Simulation summary

Q: What does r²SCAN give for Cu8Pd in I4/mmm, tetragonal?
A: The formation energy is -0.04 eV/atom.